First-principles data

formula; case; theory; remark; maximum-to-minimum width ratio of the island; fraction of the island perimeter made up of A steps [%]; total B-step length normalized to the island perimeter [%]; total length of open steps running along [11-2], normalised to the island perimeter [%]
NiSi2 (nickel disilicide); large monolayer island on the (111) surface, Fm-3m fluorite, ideal termination, Wulff shape (0 K) from the A step (square microfacet) and B step (triangular microfacet), both close-packed, plus the open step along [11-2]; RPBE on rescaled PBEsol geometries; "the same calculation in r2SCAN+rVV10 missed its lab check; not converged with the slab's thickness or the k-mesh"; 1.15; 0.0; 100; 0.0